Simulation summary

atomic S adsorbed on bare NiSi(010), in the setting Pnma, whose b is the shortest axis, coverage of 0.89 × 10¹⁴ cm⁻²; RPBE (remark: the thin slab distorts; the surface is metastable, as it has a lower form; a bond of the surface opens); shortest S_ads–Si_surf bond distance: 2.25 Å
OH-covered amorphous Al2O3 (7.2 nm⁻²), etch step *Al + *OH + HF(g) + HF(g) → *Al-F + HF(g) + H2O(g) (HF turning OH into H2O, with a second HF as the proton's relay), surface area of 1.11 nm² per cell; ωB97M-V//r²SCAN+rVV10 (remark: not checked against measurements; one patch of a glass that a learned potential made; the surface is metastable, as it has a lower form); net reaction energy including product desorption, relative to the separated reactants: -0.62 eV; ΔE_rxn (separated reactants → separated products, most favourable site found): -0.70 eV; ΔE from separated reactants to adsorbed products, prior to desorption: -1.64 eV; desorption energy (E_des) of both product molecules: 1.02 eV
rock salt AlN with Ca on 25% of the cation sites and Hf on 25% of the cation sites, stress-free, one quasi-random Al24Ca12Hf12N48 cell; HSE06 on r²SCAN+rVV10 geometries (remark: not checked against measurements); highest occupied level relative to that of the wurtzite phase, aligned at the anions: -0.18 eV; conduction band edge position relative to the wurtzite conduction band edge, aligned at the anions: -0.23 eV
one yttrium atom on free-standing graphene with a double vacancy whose 4 edge atoms are replaced by oxygen; r²SCAN+rVV10 (remark: not checked against measurements; leaving the opening costs more); energy barrier for passing through the monolayer from its lowest-energy site: 1.75 eV
TiC in #225, C lattice sites left vacant at random, 5.8 defects per 100 lattice sites, i.e. 12% of the C sublattice; DFT (PBEsol); theoretical density: 4.89 g cm⁻³; ΔV/V_0 vs. the defect-free crystal with equal site count (uncertainty ≥ 0.5 percentage points): 0.1 %
amorphous TiO2 with 4.1×10¹⁴ OH/cm², reaction O-[C6H11]* + Ru(EtCp)2 → O-Ru(EtCp)* + [C6H11]EtCp (Ru(EtCp)2 = bis(ethylcyclopentadienyl)ruthenium) at a full inhibitor layer of 3-hexyne (bound by hexyne + H* → C6H11*; 2.7 per nm²), less one molecule per cell,, 10 Pa gas pressure, 1.46 nm² cell; transition-state theory on optB88-vdW//r²SCAN+rVV10 (remark: not checked against measurements; an unconfirmed saddle; one patch of a glass that a learned potential made; with estimated vibrations); log10 of net reaction events per site per second at 150 °C, disregarding competing reactions: -15.3; log10 of net reaction events per site per second at 250 °C, disregarding competing reactions: -13.6; log10 of net reaction events per site per second at 350 °C, disregarding competing reactions: -11.2
aqueous cleavage of the Si-O bond of Si(OPO(OH)2)(OSiH3)2-OSiH3 (a cluster model of SiO2) by HF2⁻, associative pathway, 3 additional explicit waters, etchant concentration 1 mol/L; ωB97M-V/SMD//B3LYP-D4 (remark: this method missed its lab check); gas-phase electronic component of the free-energy barrier at 25 °C: 22.9 kJ mol⁻¹; continuum solvation component of the Gibbs free energy barrier at 25 °C: -2.9 kJ mol⁻¹; zero-point correction to the Gibbs free energy barrier at 25 °C: -0.4 kJ mol⁻¹; thermal enthalpy contribution to ΔG‡ at 25 °C: -4.8 kJ mol⁻¹; entropy term (-TΔS) of the free energy barrier at 25 °C: 12.3 kJ mol⁻¹
amorphous InZnO_x (In/Zn = 1/1), In atom (bonded to 5 O; 2.59 Å from the defect) at interstitial H (charge -1; as a hydroxyl; nearest metals In at 2.6 Å, In at 2.6 Å, Zn at 2.7 Å, In at 2.7 Å and In at 2.9 Å); HSE06 on r²SCAN geometries (remark: such values missed their lab check, which had only other elements; a learned potential made the glass; it may ionize in a larger cell; metals trap two of the electrons, and in HSE06 such forms are almost never as stable as charge +1); ¹¹⁵In C_Q: -310 MHz
low-density a-InGaZnO4 model with ρ = 5.53 g·cm⁻³, O atom (bonded to 3 In and 1 Ga; 3.52 Å from the defect) at interstitial H (charge -1; as H on metal; nearest metals Ga at 1.6 Å, Zn at 2.0 Å, Ga at 2.6 Å, Zn at 3.1 Å and In at 3.2 Å); LAK on r²SCAN geometries (remark: such values missed their lab check; a learned potential made the glass; usually not the lowest form at this charge); ¹⁷O NMR quadrupolar coupling parameter C_Q: 2.59 MHz
(110) face of bare tungsten, ordered monolayer of the phosphonic acid C10H6F17O3P (R-PO(OH)2 → RPO3H* + ½ H2, R = 1H,1H,2H,2H-perfluorodecyl), 2.36 × 10¹⁴ molecules/cm², 1 per cell; optB88-vdW on rev-vdW-DF2 geometries (remark: not checked against measurements; noisy by about 0.05 eV); substrate workfunction (WF) before SAM deposition: 5.06 eV
gas-phase ion-pair formation e⁻ + SiH2Et → SiH2⁻ + C2H5⁺ + e⁻; PBE0-D3(BJ)//ωB97X-D3(BJ) (remark: not checked against measurements); thermochemical threshold E_th(0 K): 9.65 eV
GaN, Fe interstitial, charge +2, spin 2, about Cs symmetry, nucleus: Ga with 4 N at 1.85 to 2.07 Å and 1 Fe at 2.40 Å, 2.4 Å from the atom with the most spin, mean of 2 alike; PBEsol on HSE06 geometries; ⁶⁹Ga quadrupole coupling constant: -45.7 MHz; net spin within the atom's Voronoi cell: 0.004 electrons
In-Ga-Zn oxide (amorphous, 4:1:1 metal atomic ratio), In atom (bonded to 6 O; to 5 O without the defect; 2.84 Å from the defect) at an O vacancy holding one H (charge -1; as H on metal; the missing O was bonded to 4 In; nearest metals In at 1.8 Å, In at 2.0 Å, In at 2.6 Å, In at 2.8 Å and In at 3.4 Å); DFT (r2SCAN) (remark: not checked against measurements; a learned potential made the glass; it may ionize in a larger cell; metals trap two of the electrons, and in HSE06 such forms are almost never as stable as charge +1; without the cell's charged background, about 0.2 eV higher per unit of positive charge; with the core hole its sign may differ); initial-state In 1s core-level binding energy shift relative to the In average in the defect-free film: 0.40 eV; initial-state contribution to the In 1s binding energy shift, referenced to the same atom with no defect present: 0.43 eV
clean Si(111)-2×2 with adatoms, reaction Si2H6(g) → SiH3* + SiH3* (dissociative adsorption; SiH3 goes to the Si adatom and SiH3 to the Si rest atom) at an adatom and the nearest rest atom (bare Si and bare Si), 1.54 nm² cell; transition-state theory on HSE06-D3(BJ)//r²SCAN+rVV10 (remark: r2SCAN+rVV10 missed its lab check on barriers); log10 of the rate coefficient in s⁻¹ for crossing the barrier out of the adsorbed state at 800 °C: 9.2; log10 of the rate coefficient in s⁻¹ for crossing the barrier out of the adsorbed state at 1000 °C: 9.5
single Ru adatom on Mo(110) with 0.25 ML Pt substituted into the top layer; transition-state theory on RPBE with r²SCAN+rVV10's prefactor (remark: not checked against measurements; the added element's arrangement is assumed; the prefactor is assumed, and may be tenfold off); adatom-surface atom exchange rate per path at 25 °C: 0.021 s⁻¹; adatom-surface atom exchange rate per path at 100 °C: 13 s⁻¹; adatom-surface atom exchange rate per path at 250 °C: 19000 s⁻¹; adatom-surface atom exchange rate per path at 400 °C: 1.1e+06 s⁻¹
monoclinic (P21/c) HfO2 with Al on 6.25% of the cation sites and compensating vacancies on 1.56% of the O sites, clamped to the polar phase's (001) plane at -1% biaxial strain, in its own lowest orientation, one quasi-random Hf30Al2O63 cell; r²SCAN+rVV10; cell volume normalized per cation site: 33.42 Å3; in-plane film stress, averaged over the two in-plane directions (tensile > 0): -4.3 GPa
the aqueous cleavage of the Si-N bond of Si(OH)3-N(SiH3)2 (a cluster model of silicon nitride) by water (helped by ethylenediamine), 3 further explicit waters, etchant at 1 mol/L, associative path; LC-ωPBE-D3(BJ)/SMD//B3LYP-D4 (remark: this method missed its lab check; in ωB97M-V/SMD it lies below a neighboring minimum, so is no barrier from that side); Gibbs free energy of TS3 (Si-N bond cleavage and H transfer) relative to the separated reactants at 25 °C: 50.7 kJ mol⁻¹
unsupported single-layer h-BN containing one B monovacancy (V_B) with a single Br atom on it; RPBE-D3(0) on r²SCAN+rVV10 geometries (remark: r2SCAN+rVV10 missed the one such barrier measured; the atom probably desorbs more easily than it passes; partly strain, at r2SCAN+rVV10's lattice constant); energy barrier from its landing spot through the sheet to the opposite side: 2.35 eV
CHNH* → HCN* + H* step on the Si-terminated PtSi(011) slab (axes b < a < c); harmonic transition-state theory on RPBE//rev-vdW-DF2; log10 of the forward rate constant in s⁻¹ at 200 °C: 3.4; log10 of the forward rate constant in s⁻¹ at 300 °C: 5.3; log10 of the forward rate constant in s⁻¹ at 400 °C: 6.7; log10 of the reverse rate coefficient in s⁻¹ per surface site at 300 °C, for unit coverages of the reacting species: 2.2
4H-SiC in P63mc, interstitial Fe, net spin 2 μB at charge +2 and 3 μB at charge +1, in a metastable form at charge +2; DFT (r2SCAN) (remark: a lower electronic state was found; such energies were too low in their lab check); vertical emission energy for recombination of a conduction band electron with the defect in charge state +2: 2.14 eV; vertical photoionization energy for hole emission from charge state +2: 0.46 eV
Pt in Fm-3m, coherent twin boundary on (111), under 3% compressive strain along the plane's normal, counting the work against that constant stress; DFT (r2SCAN) (remark: rough); expansion normal to the fault plane: 0.03 Å
butanal adsorbed on bare TiN(100), adsorbed without dissociation, 0.86/nm²; rev-vdW-DF2; shortest O_ads–Ti_surf bond distance: 1.84 Å
ZnO:Cd (4.17 cat%), layered hexagonal structure with the layers fixed flat, no applied stress, one SQS realization with cell contents Zn46Cd2O48; DFT (r2SCAN) (remark: not checked against measurements); unit-cell dimension a: 3.435 Å; unit-cell parameter c: 4.492 Å
bare Ge(111), with adatoms and rest atoms (2×2), etch step NF3(g) → F (on 1 Ge) + NF2 (near the surface, with no covalent bond to it) (NF3 breaking its N-F bond), surface area of 1.66 nm² per cell; RPBE//r²SCAN+rVV10 (remark: not checked against measurements); adsorption energy E_ads prior to reaction, with negative values for exothermic adsorption: 0.14 eV
5-cation-layer free-standing (111) slab of cubic P-43m HfO2, each face losing 2 O per 44 Å² and gaining 2 F for every O lost; r²SCAN+rVV10 (remark: not checked against measurements; the film left that phase as it relaxed, and what it became depends on the search; the bare film was held to its symmetry); substitution energy per O replaced with 2 F, relative to the clean slab, with HF as reactant and H2O as by-product (negative if exothermic): -2.423 eV
amorphous Ga2O3, Ga atom (neighbours O at 1.84, 1.85 and 1.86 Å; nearest metal Ga at 2.94 Å; 1.66 Å from the defect) with the most spin in its sphere at an O vacancy (charge +1; the missing O was bonded to 3 Ga; nearest metals Ga at 1.7 Å, Ga at 1.8 Å, Ga at 2.1 Å, Ga at 3.1 Å and Ga at 3.1 Å); LAK on r²SCAN geometries (remark: not checked against measurements; a learned potential made the glass; the isotropic part lacks core polarization; this form is never the stable one in HSE06); ⁶⁹Ga isotropic hyperfine coupling constant: 2551 MHz; smallest-magnitude principal value of the ⁶⁹Ga hyperfine tensor: 2474 MHz; ⁶⁹Ga hyperfine principal value (intermediate in magnitude): 2475 MHz; ⁶⁹Ga hyperfine tensor eigenvalue of greatest magnitude: 2705 MHz
Al_i in amorphous AlN, most stable site in each amorphous cell, cell-averaged; DFT (r2SCAN) (remark: not checked against measurements; a learned potential made the glass; an electronic state is unsure; a charge between them is left out, as it didn't stay on the guest); transition level (+3/+1) above E_v: 1.32 eV
a-Al2O3-coated a-InGaZn4O7, O atom (bonded to 1 H at 0.96 Å, 2 Zn at 1.96 to 2.09 Å and 1 In at 2.22 Å; bonded to the added H; 2.9 Å into the amorphous InGaZn4O7 from the interface) at Si on Zn's site with added H (charge +3; 2.3 Å into the amorphous InGaZn4O7 from the interface) in a stack; HSE06 ΔSCF (remark: atoms' shifts narrowly missed their lab check; one small model of the interface; includes a wider rearrangement of the stack); O 1s core-level shift relative to the same atom in the defect-free structure: 2.85 eV
the gas-phase ion-pair formation e⁻ + Rh(NH2)2 → Rh(NH2)⁺ + NH2⁻ + e⁻; PBE0-D3(BJ)//ωB97X-D3(BJ) (remark: not checked against measurements); thermochemical threshold E_th(0 K): 9.70 eV
surface reaction Ti(C2H5)F3(a) → TiF3(a) + C2H5(a) over Al-terminated TiAl(110) (γ phase); RPBE//rev-vdW-DF2 (remark: this method puts whole depositions too far uphill; may include the slab's own magnetism); ΔE of reaction with adsorbates at infinite separation: 0.42 eV
a single Mo adatom on one layer of pseudomorphic Ru on Ir(111); DFT (PBEsol) (remark: not checked against measurements; the added element's arrangement is assumed); adatom migration barrier for hopping in the most favourable direction: 0.586 eV
gaseous SiF(NH2)3, name: triaminofluorosilane; binary-encounter-Bethe (BEB) theory on Hartree-Fock orbitals with an ωB97M-V threshold (remark: not checked against measurements); peak electron-impact TICS: 10.8 Å²; incident electron energy at maximum ionization cross section: 86 eV